- monoclinic EuZrSi2O7 (space group C2): r2SCAN (remark: the magnetic order is undecided) magnetic moment 0.6 μB per atom